| formula | case | theory | remark | result |
|---|---|---|---|---|
| a-InGaZnO$_{4}$ at a low density of 5.24 g/cm³ | O atom (bonded to 3 In at 2.05 to 2.18 Å), pristine, quenched model 3 | LAK on r2SCAN geometries | such values missed their lab check; a learned potential made the glass | ¹⁷O quadrupole coupling C_Q (eQV_zz/h) 2.85 MHz |
| amorphous GaZnO_x (Ga/Zn = 1/2) | O atom (bonded to 1 Ga and 3 Zn; to 1 Ga and 2 Zn without the defect; 2.95 Å from the defect) at an O vacancy (charge +2; the missing O was bonded to 2 Ga and 2 Zn; nearest metals Ga at 2.1 Å, Zn at 2.4 Å, Zn at 2.8 Å, Ga at 3.0 Å and Zn at 3.4 Å) | r2SCAN | such values missed their lab check; a learned potential made the glass; includes a lasting rearrangement of the glass | ¹⁷O quadrupole coupling C_Q (eQV_zz/h) -3.14 MHz; asymmetry η$_{Q}$ of the quadrupole coupling tensor 0.87 |